{"formula": "C3H8NaO6P", "sg": "P21/c", "xc": "HSE", "theoretical energy band gap [eV]": 5.99}
{"formula": "Ti2CoPdCu2Al2", "sg": "P-4m2", "xc": "r²SCAN", "titanium 3d occupation number per atom": 3.0, "centroid of the occupied Ti 3d PDOS (E_F = 0) [eV]": -2.13, "cobalt 3d occupation number per atom": 7.8, "centroid of the occupied Co 3d PDOS (E_F = 0) [eV]": -2.42, "palladium 4d occupation number per atom": 9.3, "centroid of the occupied Pd 4d PDOS (E_F = 0) [eV]": -4.11}
{"formula": "Sc3PtCu2In3", "sg": "P-62m", "xc": "r²SCAN", "intensity reflection coefficient at 450 nm [%]": 41, "intensity reflection coefficient at 550 nm [%]": 58, "intensity reflection coefficient at 633 nm [%]": 60, "intensity reflection coefficient at 650 nm [%]": 59}
{"formula": "ZrAgZn11", "sg": "C2/m", "xc": "r²SCAN", "D(E_F) [per eV per atom]": 0.20}